DFT results

crystal; case; functional; minimum Cr-Ru distance from the solute [Å]; q_Bader of the Cr solute [e]; Hirshfeld magnetic moment of the Cr solute [μ_B]; Voronoi volume of the Cr solute [Å3]
chromium impurity at the (10-11)[1-210] symmetric tilt boundary in hexagonal close-packed ruthenium; lowest-energy site, one solute atom per 0.66 nm²; r2SCAN meta-GGA; 2.47; 0.83; 1.45; 12.7